Calculated properties

1. Hf<sub>3</sub>Zr<sub>4</sub>N<sub>7</sub> (R3, No. 146), substitutional chlorine impurity at the nitrogen site (Cl<sub>N</sub>) (site 2 of 3), 1/14 substitution: HSE06 hybrid DFT (remark: doubtful) energy of substitution 4.53 eV